First-principles data

According to r²SCAN, Al on Si's site next to Si on N's site in β-Si3N4 (P63/m) (charge +2, on the N site with 3 Si at 1.73 Å) has a 2-atom average of the N net atomic charge (Bader) at 3.0 Å from the defect center of -2.33 e, a Bader charge on a single Si atom at 3.1 Å from the defect centre, the lower of 2 distinct values there of 2.57 e, a partial charge q from Bader analysis of one Si atom 3.1 Å away from the defect center, the higher in signed value of 2 types there of 3.09 e, a Bader charge on a single Si atom at 3.2 Å from the defect centre, the lower of 2 distinct values there of 2.83 e, a partial charge q from Bader analysis of one Si atom 3.2 Å away from the defect center, the higher in signed value of 2 types there of 3.07 e and a Bader charge of one Si atom 3.3 Å from the defect center of 3.08 e.

At the r2SCAN on r2SCAN+rVV10 geometries level, an N atom (in C7H20HfN3; bonded to H, C and Hf; accepting an H bond from O) of the adsorbed product of the step O-Hf(NEtMe)3* + MeNH2 → O-Hf(NHMe)(NEtMe)2* + HNEtMe (earlier: Hf(NEtMe)4 binds at O-H and loses NEtMe as HNEtMe) on α-cristobalite SiO$_2$ (101) with silanol number α$_{OH}$ = 4.9 nm⁻² (single silanols) (adsorbate coverage of 0.61 per nm²) (remark: the product may have lower forms) shows a N Bader charge (ground state) of -1.34 e, a Bader atomic charge q(N) in the core-hole final state, hole charge counted of -1.26 e and a Bader electron gain ΔN of the adsorbate in response to core ionization (overestimates the transferred charge) of 0.16.

At the r²SCAN level, Sr on the Al site in wurtzite AlN (P6$_3$mc, No. 186) (charge -1, atom: N with 3 Al at 1.82 Å and 1 Sr at 2.30 Å, 2.3 Å from the defect) shows a net Bader charge on N in the ground state of -2.31 e and a change in N Bader charge relative to the perfect crystal of 0.09 e.

At the r²SCAN level, Zr on Ga's site in wurtzite GaN (P63mc) (charge +1, atom: N with 4 Ga at 1.96 to 1.99 Å, 3.1 Å from the defect) shows a net Bader charge on N in the ground state of -1.63 e and a change in N Bader charge relative to the perfect crystal of -0.02 e.